First-principles data

| compound | theory | remark | result |
|---|---|---|---|
| single Ti_Si defect 4.4 Å beneath the Si-terminated t-WSi2(112) surface | rev-vdW-DF2 | - | Δz of Ti from the topmost clean-surface atoms (positive outward) -4.04 Å; Ti displacement from the ideal lattice site 0.37 Å; shortest d(Ti–W) 2.53 Å; shortest d(Ti–Si) 2.63 Å; net charge on titanium (Bader partitioning) 1.14 e; maximum host-atom displacement 0.30 Å |
| O vacancy filled by one H in amorphous In-Sn-Zn oxide, In:Sn:Zn atomic ratio 3:1:2 | HSE06 (relaxed in HSE06) | a learned potential made the glass; not checked against measurements; leaves out levels buried in the valence band; some of its traps are shallow in r2SCAN, and may ionise in a larger cell | site-to-site spread (SD) of the occupied defect Kohn-Sham eigenvalue, charge state -1 0.24 eV |